Calculated properties

Zn3SSe2 (Cm), neutral S-on-Se antisite (site 3 of 4), 36-atom cell, from the pure elements by N12 (remark: doubtful: it includes the strain energy of another functional's geometry) → defect formation enthalpy ΔH_f -0.11 eV
Hf₃SSe₃Te₂ (P3m1), neutral S vacancy (VS), relative to the pure elements, supercell of 36 atoms by HSE06+D3(BJ) (remark: doubtful: it includes the strain energy of another functional's geometry) → defect formation enthalpy ΔH_f 5.29 eV
Ni6AuAg3In2 (P3m1), neutral Ag vacancy (site 2 of 3), 36-atom cell, from the pure elements by LDA (remark: doubtful: it includes the strain energy of another functional's geometry) → defect formation enthalpy ΔH_f 1.93 eV
Sr₂Ag₃In₄Sn (P4̄m2), neutral Sn on the In site (SnIn) (site 1 of 3), relative to the pure elements, supercell of 30 atoms by PBEsol → defect formation enthalpy ΔH_f -0.22 eV
ordered W₀.₂₅Mo₀.₇₅S₀.₅Te₁.₅ (Pmm2), neutral S on the Te site (STe) (site 1 of 3), relative to the pure elements, supercell of 24 atoms by r²SCAN (remark: doubtful: it includes the strain energy of another functional's geometry) → defect formation enthalpy ΔH_f -1.14 eV
Sr₂Cu₃NiAs₄ (P4̄m2), neutral Ni on the Cu site (NiCu) (4-fold site), relative to the pure elements, supercell of 30 atoms by HSE06 (remark: doubtful: it includes the strain energy of another functional's geometry) → defect formation enthalpy ΔH_f -0.13 eV
SrNiH₆ (R3̄m), neutral Sr vacancy (VSr), relative to the pure elements, supercell of 32 atoms by PET-OMat-S (machine-learned potential) → defect formation enthalpy ΔH_f 6.19 eV
K₂NaMnCl₆ (I4/m), neutral interstitial Cl (Clᵢ), relative to the pure elements, supercell of 30 atoms by PBEsol (remark: doubtful: this method may have relaxed the cell to another structure than the given one) → defect formation enthalpy ΔH_f 0.90 eV
MnFe₅Co₆ (Immm), neutral interstitial B atom (Bᵢ), relative to the pure elements, supercell of 24 atoms by r2SCAN-L (remark: doubtful: it includes the strain energy of another functional's geometry) → defect formation enthalpy ΔH_f 1.75 eV
Zr₃Pd₁₂In (P4/mmm), neutral Zr vacancy (VZr) (site 1 of 2), relative to the pure elements, supercell of 32 atoms by r2SCAN+SOC (remark: doubtful: it includes the strain energy of another functional's geometry) → defect formation enthalpy ΔH_f 4.57 eV
K₂NaInP₂ (C2/c), neutral interstitial H atom (Hᵢ), relative to the pure elements, supercell of 24 atoms by AM05 (remark: doubtful: it includes the strain energy of another functional's geometry) → defect formation enthalpy ΔH_f 1.01 eV
Ti₂VO₅ (C2/c), neutral O vacancy (Vac_{O}) (next to 3 Ti and 1 V), relative to the pure elements, supercell of 32 atoms by r2SCAN+D3(BJ) (remark: doubtful: it includes the strain energy of another functional's geometry) → defect formation enthalpy ΔH_f 5.90 eV
YTaCo₄B₄ (P4/mmm), neutral B vacancy (VB) (4-fold site), relative to the pure elements, supercell of 40 atoms by MACE-MPA-0 (machine-learned potential) → defect formation enthalpy ΔH_f 1.97 eV
Ga₆Al₂N₅As₃ (P1), neutral Ga on the Al site (GaAl) (next to 4 N), relative to the pure elements, supercell of 32 atoms by LDA (remark: doubtful: it includes the strain energy of another functional's geometry) → defect formation enthalpy ΔH_f 1.46 eV
SnSi₂Ge₃ (P4̄m2), neutral Ge vacancy (VGe) (site 4 of 4), relative to the pure elements, supercell of 24 atoms by PBEsol (remark: doubtful) → defect formation enthalpy ΔH_f 1.04 eV
YPdAl (Pnma), neutral Al interstitial, 24-atom cell, from the pure elements by PET-OMAD-S (machine-learned potential) → defect formation enthalpy ΔH_f 2.15 eV
IrPt₂Al₃ (I4/mmm), neutral Al vacancy (VAl) (next to 4 Al, 4 Ir and 4 Pt), relative to the pure elements, supercell of 24 atoms by PET-OMat-S (machine-learned potential) → defect formation enthalpy ΔH_f 1.81 eV
Ca₂Pt₂Ge (Fdd2), neutral Pt vacancy (VPt), relative to the pure elements, supercell of 30 atoms by HSE06 (remark: doubtful: it includes the strain energy of another functional's geometry) → defect formation enthalpy ΔH_f 2.32 eV
Ti₂Pt₉Ge (P4/mmm), neutral Pt vacancy (VPt) (site 1 of 4), relative to the pure elements, supercell of 24 atoms by SCAN (remark: doubtful: it includes the strain energy of another functional's geometry) → defect formation enthalpy ΔH_f 0.77 eV
2H-chromium disulfide (P6₃/mmc), neutral S vacancy (VS), 24-atom supercell, Cr-rich conditions by r2SCAN-L (remark: doubtful: it includes the strain energy of another functional's geometry) → defect formation enthalpy ΔH_f 0.76 eV
PtPd₃Bi₈ (R3̄), neutral Bi on the Pd site (BiPd), relative to the pure elements, supercell of 24 atoms by PBEsol → defect formation enthalpy ΔH_f 1.66 eV
CsK₂InCl₆ (R3), neutral interstitial In (Inᵢ), relative to the pure elements, supercell of 40 atoms by r²SCAN → defect formation enthalpy ΔH_f 0.98 eV
Au₄Al (I4/m), neutral Al on the Au site (AlAu), 25-atom supercell, Au-rich conditions by SevenNet-l3i5 (machine-learned potential) → defect formation enthalpy ΔH_f 0.58 eV
NbSi7C8 (P-4m2), neutral Nb vacancy, 64-atom cell, from the pure elements by optB88-vdW (remark: doubtful: it includes the strain energy of another functional's geometry) → defect formation enthalpy ΔH_f 2.11 eV
spinel nickel cobalt sulfide, neutral S on the Ni site (SNi), relative to the pure elements, supercell of 28 atoms by PBEsol → defect formation enthalpy ΔH_f 3.21 eV
BaCuSi (P2₁3), neutral Si vacancy (VSi), relative to the pure elements, supercell of 24 atoms by HSE06 (remark: doubtful: it includes the strain energy of another functional's geometry) → defect formation enthalpy ΔH_f 0.95 eV
GeSi₅ (R3), neutral Si on the Ge site (SiGe) (site 1 of 2), 48-atom supercell, Si-rich conditions by PBEsol → defect formation enthalpy ΔH_f 0.05 eV
Ag₂Cu₃ (P4₂/m), neutral Ag on the Cu site (AgCu) (next to 6 Ag and 6 Cu), 30-atom supercell, Ag-rich conditions by PBEsol → defect formation enthalpy ΔH_f 0.25 eV
Sr₃TiFe₂O₉ (P3̄m1), neutral O vacancy (VO) (next to 1 Fe and 1 Ti), relative to the pure elements, supercell of 45 atoms by optB88-vdW (remark: doubtful: it includes the strain energy of another functional's geometry) → defect formation enthalpy ΔH_f 2.61 eV
ordered ScTe₀.₂₅Se₀.₇₅ (Pmmm), neutral Sc vacancy (VSc) (site 3 of 3), relative to the pure elements, supercell of 32 atoms by r²SCAN → defect formation enthalpy ΔH_f 0.15 eV
In2BAs3 (P3m1), neutral B vacancy (site 2 of 2), 48-atom cell, from the pure elements by r²SCAN (remark: doubtful) → defect formation enthalpy ΔH_f -0.54 eV
Sc₇NiI₁₂ (R3̄), neutral Sc vacancy (VSc) (10-fold site), relative to the pure elements, supercell of 40 atoms by PBEsol → defect formation enthalpy ΔH_f 2.19 eV